{"compound": "K3Pt3Si2Bi", "space_group": "P-62m, #189", "method": "PBEsol", "heat of formation [eV/atom]": -0.1}
{"compound": "Zn2Pt5Hf", "space_group": "I4/mmm, #139", "method": "r2SCAN", "heat of formation [eV/atom]": -0.9}
{"compound": "Ac5OsS4", "space_group": "I4/m", "method": "r2SCAN", "heat of formation [eV/atom]": -1.8}
{"compound": "Ga3In3Zn4As6Te4", "space_group": "P1, #1", "method": "r²SCAN+rVV10", "heat of formation [eV/atom]": -0.4}
{"compound": "LiSbO3", "space_group": "R3c", "method": "r²SCAN+rVV10", "heat of formation [eV/atom]": -1.9}
{"compound": "HgGeF6", "space_group": "R-3, #148", "method": "r²SCAN+rVV10", "heat of formation [eV/atom]": -2.3}
{"compound": "Be2GeSiP4", "space_group": "I-42m, #121", "method": "HSE06+D3", "heat of formation [eV/atom]": -0.4}
{"compound": "Gd3NTe3", "space_group": "P21/c", "method": "r²SCAN+rVV10", "heat of formation [eV/atom]": -1.7}